- the first intermediate in the aqueous cleavage of the Al-N bond of Al(OH)2(H2O)-NHAl(OH)2(H2O) (a cluster model of AlN) by oxalic acid, 3 further explicit waters, etchant at 1 mol/L, a path on which the metal first binds the new group; at this point: with the bond whole and a new group other than water on the metal: B3LYP-D4/C-PCM aluminum–nitrogen separation along the bond to the leaving group 1.981 Å